First-principles data

A (01$\bar{1}$2) slab of SrNi$_{2}$As$_{2}$O$_{8}$ [R$\bar{3}$] (terminated by O over Ni) was studied in r2SCAN+U, where its O surface-atom displacement along the outward normal, referenced to the slab center equals 0.00 Å.

A (100) slab of Ca$_{5}$Ge$_{3}$O$_{11}$ [P$\bar{1}$] (terminated by 2 O over Ca (out of CaGe), Ge (out of CaGe) and 2 O) was studied in r²SCAN, where its O surface-atom displacement along the outward normal, referenced to the slab center equals -0.12 Å.

Within r²SCAN, a (10$\bar{1}$) slab of MoNb$_{15}$O$_{41}$ [C2] (terminated by O over Nb (out of NbO$_{2}$), O, O (out of NbO), Nb (out of NbO), O, O (out of NbO), O, Nb (out of NbO), O, 2 O (out of NbO$_{2}$) and Nb) is found to have an O surface-atom displacement along the outward normal, referenced to the slab center of 0.36 Å.

Within r²SCAN, a (111) slab of pseudolyonsite (copper(II) orthovanadate) (terminated by O (out of 3 O) over Cu, O, 2 O (out of 3 O) and V) is found to have an O surface-atom displacement along the outward normal, referenced to the slab center of -0.25 Å.

A (001) slab of BaCuPO$_{4}$F [P2$_{1}$2$_{1}$2$_{1}$] (terminated by BaO over O) was studied in r²SCAN, where its Ba surface-atom displacement along the outward normal, referenced to the slab center equals -0.14 Å and its O surface-atom displacement along the outward normal, referenced to the slab center equals -0.07 Å.

The (001) surface of BaAu2SiTe4 [I222] (AuTe2 termination above BaSi) was studied in r2SCAN+rVV10, where its Au surface-atom displacement along the outward normal, referenced to the slab center equals 0.02 Å and its Te surface-atom displacement along the outward normal, referenced to the slab center equals 0.10 Å.

Within r²SCAN, a (100) slab of X1-lutetium orthosilicate (terminated by O over LuO) is found to have an O surface-atom displacement along the outward normal, referenced to the slab center of -0.15 Å.

A (100) slab of Ti$_{5}$GeSb$_{2}$ [I4/mcm] (terminated by Ti over Sb) was studied in r²SCAN, where its Ti surface-atom displacement along the outward normal, referenced to the slab center equals -0.33 Å.

Within r2SCAN+rVV10, a (110) slab of Sn$_{2}$Ca$_{5}$As$_{6}$ [Pbam] (terminated by Ca over As, Ca and SnAs$_{2}$) is found to have a Ca surface-atom displacement along the outward normal, referenced to the slab center of -0.37 Å.

The (010) surface of Zn4MnTe5 [Cm] (ending in Zn4MnTe5 over Zn4MnTe5) was studied in r2SCAN+rVV10, where its Mn surface-atom displacement along the outward normal, referenced to the slab center equals -0.59 Å and its Zn surface-atom displacement along the outward normal, referenced to the slab center equals -0.55 Å.

Within r²SCAN, a (001) slab of niobium dioxide (NbO$_{2}$) [C2/m] (terminated by O over Nb) is found to have an O surface-atom displacement along the outward normal, referenced to the slab center of -0.01 Å.

A (10$\bar{1}$0) slab of Ru$_{3}$Sc$_{3}$Ge$_{2}$B [P$\bar{6}$2m] (terminated by Sc over Ge) was studied in r²SCAN, where its Sc surface-atom displacement along the outward normal, referenced to the slab center equals -0.13 Å.